Calculations on H2O adsorbed on a full inhibitor layer of trimethoxy(phenyl)silane (bound by SiPh(OMe)3 + H* → SiC8H11O2* + CH4O; 2.5 per nm²) on a-HfO2 (6.7 OH/nm²) (1.19 nm² cell) with transition-state theory on HSE06-D3(BJ)//r2SCAN+rVV10 (remark: r2SCAN+rVV10 missed its lab check on layers' densities and losses; one patch of a glass that a learned potential made) yield an Arrhenius parameter E_a of molecular desorption at 250 °C of 0.51 eV, a common logarithm of k_des in s⁻¹ for the molecularly adsorbed species leaving intact at 150 °C of 10.4, a common logarithm of k_des in s⁻¹ for the molecularly adsorbed species leaving intact at 250 °C of 11.6, a common logarithm of k_des in s⁻¹ for the molecularly adsorbed species leaving intact at 350 °C of 12.4 and a common logarithm of k_des in s⁻¹ for the molecularly adsorbed species leaving intact at 450 °C of 12.9.